Calculated properties

MoZnBa2O6(1 0 0) surface [Fm-3m, #225], ZnMoO4-terminated, with O beneath, from the bulk band edges | HSE06 | ionization potential: 7.75 eV
MnLiPO4(0 1 0) surface [Cmcm, #63], terminated by half a plane of O, with Li beneath, from the bulk band edges | r2SCAN+U | ionization potential: 7.13 eV